- Cu3Au-type MgPt$_3$ (1 1 1) surface, 4.5 Å thick: DFT-HSE06 work function φ 4.81 eV
- Heusler Au₂InPr(110), t_film = 5.0 Å: DFT-PBEsol work function φ 3.37 eV
- Sc$_4$PdIn$_3$, thin (110)-oriented layer, thickness t ≈ 9 Å (ordered-cell indices): DFT-PBEsol work function φ 3.82 eV
- AgPSe (1 0 0) surface (Pnma), 18.4 Å thick: DFT-HSE06 work function φ 4.56 eV
- Ca$_3$Mg$_2$Al, thin (110)-oriented layer, ca. 11 Å thick, outermost calcium exchanged for barium: DFT-PBEsol work function φ 2.28 eV
- Sc$_2$Ag$_2$C (10$\bar{1}$1) surface (R$\bar{3}$m), 11.2 Å thick: optB86b-vdW (remark: doubtful: the cells may differ in a second way, such as a distortion that only some of them made, so their differences needn't come from the stated change) work function φ 3.15 eV
- Hf$_2$CoSn (1 0 0) surface (P2$_1$/m), 10.9 Å thick: DFT-HSE06 work function φ 4.33 eV
- HfCu2Al (P63/mmc), (10-10) surface, 3.6 Å film: rev-vdW-DF2 work function φ 3.97 eV
- SrLaAgIn, thin (110)-oriented layer, ca. 8 Å thick, outermost indium exchanged for aluminum: HISS+SOC work function φ 3.10 eV
- YPd$_2$Zn$_4$ (1 0 0) surface (P4$_2$/mnm), 3.7 Å thick: TASK work function φ 3.56 eV
- CaMgAgGa (1 1 0) surface (F$\bar{4}$3m), 12.2 Å thick: HSEsol work function φ 3.45 eV
- IrPt$_2$B$_2$ (0 0 1) surface (C2/m), 10.8 Å thick: DFT-r2SCAN work function φ 5.02 eV
- MnPtCuAl (1 1 0) surface (F$\bar{4}$3m), 8.5 Å thick: vdW-DF-cx work function φ 4.51 eV
- TaPtCuZn (1 1 0) surface (F$\bar{4}$3m), 4.3 Å thick: DFT-r2SCAN work function φ 4.64 eV
- TiSSe, 2D slab: DFT-r2SCAN (remark: doubtful) work function φ 5.54 eV
- VPd$_2$Cu (1 1 0) surface (P4/mmm), 9.6 Å thick: DFT-PBEsol work function φ 4.71 eV
- Co$_4$AgAl$_5$ (1 1 0) surface (P4/mmm), 6.0 Å thick: r²SCAN+rVV10 work function φ 4.84 eV
- Sr$_2$CaAg$_3$ (10$\bar{1}$0) surface (P$\bar{3}$m1), 4.6 Å thick: DFT-PBEsol work function φ 2.55 eV
- PdGaAl (I4mm), (100) surface, 8.3 Å film: DFT-r2SCAN work function φ 4.70 eV
- Sc$_4$ZrRh (1 1 0) surface (C2/m), 9.4 Å thick: DFT-PBEsol work function φ 3.06 eV
- NbCoNiAl (1 1 0) surface (F$\bar{4}$3m), 10.4 Å thick: DFT-HSE06 (remark: doubtful) work function φ 4.52 eV
- YHf$_2$N$_3$, thin (11$\bar{2}$0)-oriented layer, slab thickness of about 10 Å, indexed in the ordered cell, Y atoms nearest the surface replaced with La: SG4 work function φ 2.48 eV
- Ni$_5$SiSe$_2$ (I4/mmm), 2D slab, 2-layer slab: v2-sregTM work function φ 4.74 eV
- HfPtSe3Te (C2/m), sheet, 1 layer: rev-vdW-DF2 (remark: doubtful) work function φ 4.98 eV
- La2YRhPd2Sn3, (010) film, about 13 Å thick ({10-10} on the underlying hexagonal axes), with Lu for the outermost La: DFT-r2SCAN work function φ 3.49 eV
- CaRhSn$_2$, thin (001)-oriented layer, ca. 15 Å thick, outermost tin exchanged for gallium: DFT-PBEsol work function φ 4.05 eV
- Ta$_8$Nb$_3$ (1 1 0) surface (C2/m), 8.9 Å thick: DFT-r2SCAN work function φ 4.10 eV
- Sn2Te3 (R-3m), sheet, 3 layers: r²SCAN+rVV10+SOC work function φ 4.90 eV
- ScZrPtPd, thin (110)-oriented layer, ca. 9 Å thick, outermost palladium exchanged for silver: N12 work function φ 3.38 eV
- ε-Ti$_2$N (0 0 1) surface, 7.5 Å thick: BLYP work function φ 2.26 eV
- Hf$_2$Rh$_2$In (1 0 0) surface (P4/mbm), 3.8 Å thick: DFT-PBEsol work function φ 4.00 eV
- VSnO4 (I41md), (110) surface, 6.9 Å film: DFT-r2SCAN work function φ 5.54 eV